Calculated properties

TASK run on Sc2ZrPd (P4/mmm, tetragonal), +1% isotropic strain within the (001) plane finished: Fermi velocity averaged over the Fermi surface = 3.345 10⁵ m/s
r²SCAN run on Ba2CaAu (Pmmn), -1.6% biaxial strain in the (100) plane finished: DOS near EF (about ±0.2 eV) = 1.124 states/eV per atom, strain energy = 1.801 meV/atom, average in-plane normal stress (+ tensile, − compressive) = -0.401 GPa
PBEsol+DMFT run on CrPtAl (P63/mmc, hexagonal) (remark: not the ground state) finished: largest lasting magnetic moment of any d shell in the paramagnetic regime = 3.971 Bohr magnetons, largest instantaneous d-shell moment m_inst = 4.115 Bohr magnetons
PBEsol+DMFT run on TiCo6Ge5 (Cmmm) finished: largest lasting magnetic moment of any d shell in the paramagnetic regime = 0.363 Bohr magnetons, largest instantaneous d-shell moment m_inst = 1.581 Bohr magnetons, m*/m_band = 1.590
PBEsol run on Mo4Co3Ni3 (P3m1, trigonal) finished: net magnetic moment μ = 0.49 μB per atom
PET-OMat-S (machine-learned potential) run on Ce2S2Te (P-3m1) finished: B0 = 48 GPa
PBEsol run on CsAgAu2Se2 (C2/c, monoclinic) finished: V/N = 30.5 Å^3/atom
PBEsol run on SrPtSn3 (I4mm, tetragonal) finished: DOS near EF (about ±0.2 eV) = 0.330 states/eV per atom, shear modulus (VRH average) = 16.50 GPa, Young's modulus E in the Hill approximation = 45.64 GPa, elastic tensor component C11 = 86.85 GPa, elastic tensor component C12 = 49.24 GPa, elastic tensor component C13 = 55.57 GPa
LMBJ run on MnGe3SSe3 (Cm, monoclinic) (remark: not the ground state; doubtful) finished: conduction-band effective mass = 0.22 m₀
TASK run on KVBr6 (F-43m, cubic) (remark: doubtful) finished: orientationally averaged effective hole mass (harmonic average) = 1.520 m₀
DSH run on ScIn3AlN5 (Imm2, orthorhombic), +2% isotropic strain within the (001) plane finished: theoretical band gap = 1.78 eV
PBEsol run on MnPt2Li (Fm-3m) (remark: not the ground state) finished: net magnetic moment μ = 1.05 μB per atom